Calculations on YAgO2 (yttrium silver oxide) (P63/mmc) with HSE yield a net spin moment of 0.0 Bohr magnetons per atom.
With r²SCAN, we obtain for Si2O3 (R-3c) a net spin moment of 0.0 Bohr magnetons per atom.
Calculations on F2H2MgRb2 (I4/mmm) with r²SCAN yield a net spin moment of 0.0 Bohr magnetons per atom.
Calculations on YScGe2 (Amm2) with r²SCAN yield a net spin moment of 0.0 Bohr magnetons per atom.
With r2SCAN+rVV10, we obtain for Po6Rb2Tl (I4/mmm) a net spin moment of 0.0 Bohr magnetons per atom.
With r²SCAN, we obtain for Ta2Ni3Pt3 intermetallic (P21/m) a net spin moment of 0.0 Bohr magnetons per atom.
With r²SCAN, we obtain for B2LaN (Cmmm) a net spin moment of 0.0 Bohr magnetons per atom.
With r2SCAN+rVV10, we obtain for Li4ZnAs2 (R3m) a net spin moment of 0.0 Bohr magnetons per atom.
Calculations on RbLuF4 (rubidium lutetium fluoride) (Pmma) with r²SCAN yield a net spin moment of 0.0 Bohr magnetons per atom.
Calculations on GaAl3O6 (gallium aluminum oxide) (Pna21) with r²SCAN yield a net spin moment of 0.0 Bohr magnetons per atom.
With r2SCAN+rVV10, we obtain for K2TlTe6 (potassium thallium telluride) (Imm2) a net spin moment of 0.0 Bohr magnetons per atom.
With r²SCAN, we obtain for LiNb2Pd2 (I4/mmm) a net spin moment of 0.0 Bohr magnetons per atom.
With r²SCAN, we obtain for PdP2 (R-3) a net spin moment of 0.0 Bohr magnetons per atom.
Calculations on Li2PtP2 (P4/mbm) with r²SCAN yield a net spin moment of 0.0 Bohr magnetons per atom.
Calculations on GeLi3N2Sr (P21/m) with GGA-PBEsol yield a net spin moment of 0.0 Bohr magnetons per atom.
With r²SCAN, we obtain for H6Rb2Si (Fm-3m) a net spin moment of 0.0 Bohr magnetons per atom.
Calculations on Sn4O(PO4)2 (I41/a) with r2SCAN+rVV10 yield a net spin moment of 0.0 Bohr magnetons per atom.
With r²SCAN, we obtain for Yb2IrIn8 intermetallic (P4/mmm) a net spin moment of 0.0 Bohr magnetons per atom.
Calculations on double perovskite LiO6ReSr2 (I4/m) with r²SCAN yield a net spin moment of 0.0 Bohr magnetons per atom.
Calculations on NaLiTe2 (sodium lithium telluride) (Pmma) with r2SCAN+rVV10 yield a net spin moment of 0.0 Bohr magnetons per atom.
With r²SCAN, we obtain for K3AgW2O8 (potassium silver tungsten oxide) (C2/c) a net spin moment of 0.0 Bohr magnetons per atom.
With r2SCAN+rVV10, we obtain for CsScSn2O6 (cesium scandium tin oxide) (Immm) a net spin moment of 0.0 Bohr magnetons per atom.
Calculations on YbZn5 intermetallic (P6/mmm) with GGA-PBEsol yield a net spin moment of 0.0 Bohr magnetons per atom.
Calculations on BaLa2ZnO5 (I4/mcm) with GGA-PBEsol yield a net spin moment of 0.0 Bohr magnetons per atom.